Simulation summary

With detailed balance with unit sticking on optB88-vdW//rev-vdW-DF2, we obtain for CH3CH(CH3)NCHCH3(ads) on NiAl(100) with Al termination (remark: the same calculation in rev-vdW-DF2 missed its lab check on binding energies) a log10 of the desorption rate constant in s⁻¹ (200 °C) of -7.9, a log10 of the desorption rate constant in s⁻¹ (300 °C) of -3.3 and a log10 of the desorption rate constant in s⁻¹ (400 °C) of 0.0.